First-principles data

compound, space group, theory, result
CuFeCr4Se8, F-43m, r2SCAN, VBM offset between the two spin channels 0.45 eV; energy separation between the spin-up and spin-down conduction band minima 0.78 eV
FeSnIrO6, P-31c, HSE06, calculated band gap 0.85 eV
Ti4NiZn5, P4/mmm, r2SCAN, ρ × λ (worst axis) 25.2 ×10⁻¹⁶ Ω m²; degree of spin polarization of the current 3 %
KNiPO4·H2O, Pmn2_1, HSE06, calculated band gap 5.53 eV
La3MgZn2, P4/mmm, r2SCAN, reflectivity at 450 nm 62 %; reflectivity at 550 nm 60 %; reflectivity at 633 nm 60 %; reflectivity at 650 nm 60 %
BiSb4S8, F-43m, r²SCAN+rVV10, imaginary part of the interband dielectric function at 0.5 eV 11; imaginary part of the interband dielectric function at 0.75 eV 1.4; imaginary part of the interband dielectric function at 1 eV 0.94; imaginary part of the interband dielectric function at 1.25 eV 0.46; imaginary part of the interband dielectric function at 1.5 eV 0.07; imaginary part of the interband dielectric function at 2 eV 4.5
Sr10Fe5WMo4O30, P-1, r²SCAN+U shifted to the HSE06 gap, "calculated blueshift of the absorption onset from the bandgap 0.46 eV; direct absorption edge (α = 10 μm⁻¹) 1.14 eV; linear absorption coefficient (direct transitions, 589 nm) 2.6 per μm; ideal PCE at 0.5 μm absorber thickness (direct transitions only) 14.0 %"
Ba3MnSn2O9, P-3m1, HSE06, calculated band gap 2.13 eV
Sc2Ru3Si, P6_3/mmc, r2SCAN, ρ × λ (worst axis) 18.3 ×10⁻¹⁶ Ω m²; degree of spin polarization of the current -30 %
PdSnF6, P-31c, r2SCAN, electric field gradient (EFG) V_zz at tin nuclei -1.44 ×10²¹ V/m²; asymmetry parameter η of the Sn EFG tensor 0.00; electric field gradient (EFG) V_zz at fluorine nuclei 14.0 ×10²¹ V/m²; asymmetry parameter η of the F EFG tensor 0.30
Ca3PBr3, P2_1/m, r²SCAN+rVV10 shifted to the HSE06 gap, refractive index at 589 nm in a direction 21° from the a axis 2.14; refractive index at 589 nm at 24° to the c axis 2.16; RI at 589 nm (along b) 2.20
Sc2Rh3Zn, P-3m1, r2SCAN, reflectivity at 450 nm 41 %; reflectivity at 550 nm 50 %; reflectivity at 633 nm 55 %; reflectivity at 650 nm 56 %